- oxygen vacancy in amorphous InGaZnO4, 168-atom supercell, sample 5: DD-PBE0 (remark: a learned potential made the glass; not checked against measurements; corrected for the glass's own relaxation) long-range migration barrier from the deepest site (charge +2) 1.22 eV